Simulation summary

calcium lanthanum cobalt arsenide CaLaCo4As4 [P4/mmm] by vdW-DF2 => magnetization M 0.26 μB/atom
ZrCo2Ni4, (101) film, about 11 Å thick (on the ordered crystal's own axes) by r2SCAN => magnetization M 0.72 μB/atom
manganese monogermanide (MnGe) [P6/mmm] by HSE06 => magnetization M 1.38 μB/atom; vs measured: MnGe (B20, P213): saturation moment per atom 0.95 μB (in a saturating field, 5 K, approximate; field-induced technical saturation above about 13 T, helimagnet, magnetization curves)
copper palladium oxide Cu4PdO8 [F-43m] by HSE06 => magnetization M 0.46 μB/atom
W-Fe-Pt compound WFePt2 [P4/mmm], (110)-oriented surface, 7.7 Å slab by HSEsol => magnetization M 0.88 μB/atom
Pt-Ni compound PtNi3 [R-3m], (10-10)-oriented surface, 6.8 Å slab by r2SCAN+rVV10 => magnetization M 0.73 μB/atom
europium(II) hydride (EuH2) [Pnma], (001)-oriented surface, 10.4 Å slab by HSE06 => magnetization M 2.33 μB/atom
PbFCl-type NdSeF, (100)-oriented surface, 4.0 Å slab by PBEsol => magnetization M 1.00 μB/atom
L10 NiCo [P4/mmm] by WC => magnetization M 1.16 μB/atom; vs measured: Co0.5Ni0.5 (alloy, fcc, Fm-3m): saturation moment per atom 1.173 μB (298 K)
L21 AlCo2Ta, (110)-oriented surface, 6.2 Å slab by HSE06 => magnetization M 0.50 μB/atom
Ru-Ag-Cu-Ni compound Ru4Ag2CuNi5 [Cm] by PBEsol => magnetization M 0.36 μB/atom
HfFePtAl [F-43m], (110) surface, 10.9 Å film by r2SCAN => magnetization M 0.40 μB/atom
Ti-V-Co-Ir compound Ti4V2Co5Ir [Cm] by PBEsol => magnetization M 0.60 μB/atom
rock-salt neodymium phosphide by HSEsol => magnetization M 1.55 μB/atom
Fe-Pt-Ni compound Fe2Pt4Ni3 [C2/m], (100)-oriented surface, 7.8 Å slab by PBEsol => magnetization M 1.08 μB/atom
Co-Ag-Cu compound CoAg3Cu2 [C2/m], (100)-oriented surface, 16.4 Å slab by HSE12 => magnetization M 0.33 μB/atom